Simulation summary

- TiAg2In (P2/m), same cell size and shape as ZrAg2In: r²SCAN (remark: doubtful) N(E) within ~0.2 eV of E_F 0.652 states/eV per atom, mean magnitude of the group velocity on the Fermi surface 3.693 10⁵ m/s, free-carrier plasma energy averaged over all directions 3.866 eV, product of resistivity and electron mean free path, averaged over directions 15.78 10⁻¹⁶ Ω m²